DFT results

[r²SCAN+rVV10] R-stacked bilayer MoSe₂ sliding from the AbA BcB to the AbA CaC configuration, 8 GPa out-of-plane compression, bottom-to-top site notation, anions capitalized (remark: this method missed its lab check): width of a shear domain wall (Frenkel-Kontorova model) = 2.02 nm
[rev-vdW-DF2] R-stacked bilayer WSe₂ sliding from the AbA BcB to the AbA CaC configuration, 0.5 GPa out-of-plane compression, bottom-to-top site notation, anions capitalized (remark: the same calculation in r2SCAN+rVV10 missed its lab check; sensitive to the choice of valence shells): width of a shear domain wall (Frenkel-Kontorova model) = 3.71 nm